| Formula | Symmetry | Method | Remark | E − E(P3121) [meV/atom] |
|---|---|---|---|---|
| stishovite (silica) | P42/mnm | DFT-r2SCAN | doubtful: it includes the strain energy of another functional's geometry | 138.1 |